| crystal | space group | system | theory | remark | result |
|---|---|---|---|---|---|
| PtBaAsO₆ | #149 | (0001)-oriented surface, terminated by half a layer of Ba, with 3 O beneath | r²SCAN | - | work function 2.99 eV |
| Ru₄BaSb₁₂ | #204 | (110)-oriented surface, Sb-terminated, with 2 Sb beneath | r²SCAN | - | work function 4.28 eV |
| Ga₂Sr₃P₄ | #15 | Nd replacing Sr (NdSr), 4e Wyckoff site, (x, y, z) = (0, 0.1, 0.25) | r2SCAN with HSE06 band edges | - | unpaired electrons outside 4f shells (charge +1) 0.00; unpaired electrons outside 4f shells (charge 0) 1 |
| NbTiSbO₆ | #2 | (001)-oriented surface, terminated by half a layer of Sb, with 2 O beneath, from the bulk band edges | HSE06 | - | ionization potential 6.42 eV |
| Hg₃MgS₄ | #215 | Li replacing Mg (LiMg), defect formation energy minimized over growth conditions | r2SCAN+rVV10 with HSE06 band edges | further charges may be stable | formation energy with Fermi level at valence band top (charge +1) 0.32 eV; formation energy with Fermi level at valence band top (charge -1) 1.05 eV |
| BiRuSbO6 | P-31c | (10-10) surface, ending in Sb (out of RuSb) over half a plane of O, half a plane of O, Ru (out of RuSb) and Bi2O4 | r²SCAN | - | outer atoms move out from slab middle (Sb) 0.01 Å |
| C₁₀H₈CdClN₃O₂ | #2 | (100)-oriented surface, terminated by half a layer of H, with H beneath, from the bulk band edges | HSE06 | - | electron affinity 2.16 eV |
| DyRbO₂ | #166 | missing Dy atom (VDy), defect formation energy minimized over growth conditions | r2SCAN with HSE06 band edges | - | formation energy with Fermi level in mid gap 1.44 eV |